{"formula": "ScRu2Al", "sg": "P4/mmm", "xc": "r2SCAN meta-GGA", "ρ_calc [g/cm³]": 7.72, "energy relative to the most stable decomposition products [meV atom⁻¹]": 8, "cohesive energy [eV/atom]": 5.68, "density of states at the Fermi energy [per eV per atom]": 0.87}
{"formula": "RbLa2CuSe4", "sg": "Cmcm", "xc": "r2SCAN meta-GGA", "ρ_calc [g/cm³]": 5.20, "cohesive energy [eV/atom]": 4.66}
{"formula": "BiCuOI₂", "sg": "P4/nmm, No. 129", "xc": "rev-vdW-DF2", "ρ_calc [g/cm³]": 7.10, "energy relative to the most stable decomposition products [meV atom⁻¹]": 15}
{"formula": "YOsGe₃", "sg": "I4mm, No. 107", "xc": "DFT-LDA", "ρ_calc [g/cm³]": 8.96, "density of states at the Fermi energy [per eV per atom]": 0.35}
{"formula": "LiPdZnIn", "sg": "F4̄3m, No. 216", "xc": "r2SCAN meta-GGA", "ρ_calc [g/cm³]": 7.79, "energy relative to the most stable decomposition products [meV atom⁻¹]": 8, "cohesive energy [eV/atom]": 2.87, "density of states at the Fermi energy [per eV per atom]": 0.27}
{"formula": "KNa₃Pb₄O₆", "sg": "R3, No. 146", "xc": "r2SCAN meta-GGA", "ρ_calc [g/cm³]": 6.14, "cohesive energy [eV/atom]": 3.69}
{"formula": "CsKSn₂F₆", "sg": "R3, No. 146", "xc": "r2SCAN+rVV10", "ρ_calc [g/cm³]": 4.18, "cohesive energy [eV/atom]": 4.09}
{"formula": "Sn₂SiO₄", "sg": "Cmcm, No. 63", "xc": "r2SCAN+rVV10", "ρ_calc [g/cm³]": 4.60, "energy relative to the most stable decomposition products [meV atom⁻¹]": 60, "cohesive energy [eV/atom]": 5.39}
{"formula": "Na₂AuSb", "sg": "Cmcm, No. 63", "xc": "r2SCAN+rVV10", "ρ_calc [g/cm³]": 6.03, "energy relative to the most stable decomposition products [meV atom⁻¹]": -45, "cohesive energy [eV/atom]": 2.73}
{"formula": "rhombohedral gallium(III) fluoride", "measured": "density 4.47 g/cm³ (trigonal, heated in F2 at 630 C)", "xc": "r2SCAN meta-GGA", "ρ_calc [g/cm³]": 4.53, "energy relative to the most stable decomposition products [meV atom⁻¹]": -1016}
{"formula": "CsTaB₆O₁₂", "sg": "P3̄1c, No. 163", "xc": "r2SCAN+rVV10", "ρ_calc [g/cm³]": 3.83, "cohesive energy [eV/atom]": 6.74}
{"formula": "Cu4SnS4", "sg": "I-42m", "measured": "Cu4SnS4 (β, orthorhombic, Pnma): density 4.86 g/cm³ (from X-rays)", "xc": "r2SCAN+rVV10", "ρ_calc [g/cm³]": 5.09, "cohesive energy [eV/atom]": 3.74, "density of states at the Fermi energy [per eV per atom]": 0.124}
{"formula": "B2 CaCd", "xc": "DFT (PBE)", "ρ_calc [g/cm³]": 4.44, "energy relative to the most stable decomposition products [meV atom⁻¹]": -48, "cohesive energy [eV/atom]": 1.69, "density of states at the Fermi energy [per eV per atom]": 0.66}
{"formula": "YPd3Pt2", "sg": "P6/mmm", "xc": "DFT (PBE)", "ρ_calc [g/cm³]": 12.12, "energy relative to the most stable decomposition products [meV atom⁻¹]": 64, "cohesive energy [eV/atom]": 4.97, "density of states at the Fermi energy [per eV per atom]": 0.86}
{"formula": "TiMo", "sg": "Fd3̄m, No. 227", "xc": "DFT (PBEsol)", "ρ_calc [g/cm³]": 7.73, "density of states at the Fermi energy [per eV per atom]": 1.60}
{"formula": "demicheleite-(I) (bismuth thioiodide)", "measured": "density 6.75 g/cm³ (paraelectric phase I, X-ray density)", "xc": "rev-vdW-DF2", "ρ_calc [g/cm³]": 6.61, "energy relative to the most stable decomposition products [meV atom⁻¹]": -17}
{"formula": "monoclinic Cu₂SiS₃", "measured": "density 3.63 g/cm³ (low-temperature)", "xc": "r2SCAN+rVV10", "ρ_calc [g/cm³]": 4.04, "energy relative to the most stable decomposition products [meV atom⁻¹]": 3, "cohesive energy [eV/atom]": 4.27}
{"formula": "La₂CoAlO₆", "sg": "R3̄, No. 148", "xc": "r2SCAN+U", "ρ_calc [g/cm³]": 6.99, "energy relative to the most stable decomposition products [meV atom⁻¹]": -1}
{"formula": "ZrAu₄", "sg": "I4/m, No. 87", "xc": "r2SCAN meta-GGA", "ρ_calc [g/cm³]": 16.20, "energy relative to the most stable decomposition products [meV atom⁻¹]": 14, "cohesive energy [eV/atom]": 4.30, "density of states at the Fermi energy [per eV per atom]": 0.30}
{"formula": "BeO", "sg": "P42/mnm", "measured": "density 2.69 g/cm³ (rutile, high-temperature form, above about 2050 C); BeO (P63mc): cohesive energy 281 kcal/mol (experimental atomization energy per formula unit)", "xc": "r2SCAN meta-GGA", "ρ_calc [g/cm³]": 2.92, "energy relative to the most stable decomposition products [meV atom⁻¹]": 15, "cohesive energy [eV/atom]": 6.28}
{"formula": "Ta₃O₇F", "sg": "Cmm2, No. 35", "xc": "r2SCAN+rVV10", "ρ_calc [g/cm³]": 8.48, "energy relative to the most stable decomposition products [meV atom⁻¹]": -18, "cohesive energy [eV/atom]": 7.37}
{"formula": "KVO3", "sg": "Pbcm", "measured": "density 2.9 g/cm³ (orthorhombic, directly measured)", "xc": "r2SCAN meta-GGA", "ρ_calc [g/cm³]": 2.93, "energy relative to the most stable decomposition products [meV atom⁻¹]": -19, "cohesive energy [eV/atom]": 5.35}
{"formula": "BiSbTeSe₂", "sg": "R3m, No. 160", "xc": "r2SCAN+rVV10", "ρ_calc [g/cm³]": 6.83, "energy relative to the most stable decomposition products [meV atom⁻¹]": 51, "cohesive energy [eV/atom]": 2.92}
{"formula": "CaLa₅In₂", "sg": "I4/mmm, No. 139", "xc": "DFT (PBEsol)", "ρ_calc [g/cm³]": 6.50, "density of states at the Fermi energy [per eV per atom]": 1.15}
{"formula": "Na2Pt", "sg": "P6/mmm", "xc": "r2SCAN meta-GGA", "ρ_calc [g/cm³]": 7.19, "energy relative to the most stable decomposition products [meV atom⁻¹]": 42, "cohesive energy [eV/atom]": 2.79, "density of states at the Fermi energy [per eV per atom]": 0.24}
{"formula": "As₈O₁₁", "sg": "P1, No. 1", "xc": "r2SCAN meta-GGA", "ρ_calc [g/cm³]": 3.93, "cohesive energy [eV/atom]": 4.03}
{"formula": "GaAlSb₂", "sg": "P3m1, No. 156", "xc": "r2SCAN meta-GGA", "ρ_calc [g/cm³]": 4.84, "energy relative to the most stable decomposition products [meV atom⁻¹]": 12, "cohesive energy [eV/atom]": 3.12}
{"formula": "CuGeAs", "sg": "P2₁3, No. 198", "xc": "DFT (PBE)", "ρ_calc [g/cm³]": 6.61, "energy relative to the most stable decomposition products [meV atom⁻¹]": 165, "cohesive energy [eV/atom]": 3.27, "density of states at the Fermi energy [per eV per atom]": 0.41}
{"formula": "CaY₂Te₂Br₄", "sg": "C2/m, No. 12", "xc": "r2SCAN meta-GGA", "ρ_calc [g/cm³]": 4.05, "energy relative to the most stable decomposition products [meV atom⁻¹]": 22, "cohesive energy [eV/atom]": 4.26}
{"formula": "NdIrPt₂Be₂", "sg": "Cccm, No. 66", "xc": "r2SCAN+rVV10", "ρ_calc [g/cm³]": 13.77, "energy relative to the most stable decomposition products [meV atom⁻¹]": 6, "density of states at the Fermi energy [per eV per atom]": 0.34}
{"formula": "RuRhSb₂", "sg": "Pmc2₁, No. 26", "xc": "r2SCAN+rVV10", "ρ_calc [g/cm³]": 10.16, "energy relative to the most stable decomposition products [meV atom⁻¹]": -13, "cohesive energy [eV/atom]": 4.92, "density of states at the Fermi energy [per eV per atom]": 0.21}
{"formula": "LiCoO2", "sg": "P-3m1", "measured": "LiCoO2 (α-NaFeO2 type, R-3m): density 5.06 g/cm³ (theoretical density of the crystal)", "xc": "r2SCAN+U", "ρ_calc [g/cm³]": 5.01, "energy relative to the most stable decomposition products [meV atom⁻¹]": 46}